Computed values

| formula | case | method | remark | segregation energy from a substitutional site in bulk CoSi2 (negative if bound) [eV] |
|---|---|---|---|---|
| Al at a Co site of the [001] Σ5 (310) symmetric tilt grain boundary in C1 (CaF2-type) CoSi2 | replacing Co at the grain-boundary plane, solute density 1/0.89 nm⁻² | DFT (r2SCAN) | not checked against measurements | -0.75 |